Calculated properties

| formula | symmetry | system | method | remark | result |
|---|---|---|---|---|---|
| ordered Mg0.6Hg0.4Se (100) surface | I-4m2 | 6.4 Å film | BLYP+D3(BJ) | doubtful: it includes the strain energy of another functional's geometry | surface formation energy 0.69 J/m^2 |
| Ag1 Cd2 In1 S4 | I-42m | lead-for-indium substitution, 1 in 5 | DFT-r2SCAN | - | lattice constant a 5.900 Å; c-axis length 11.63 Å; average of the 4 shortest interatomic distances from the doping site 2.676 Å; relative change in mean atomic volume 1.195 % |
| H-phase Ti2AlC | - | cobalt-for-titanium substitution, 1 in 16 | DFT-PBEsol | - | density of states within about 0.4 eV of the Fermi energy 0.508 states/eV per atom |
| ordered In0.75Al0.25P0.75Sb0.25 | Pm | arsenic-for-antimony substitution, 1 in 4 | DFT-HSE06 | - | ΔE_sub -0.78 eV |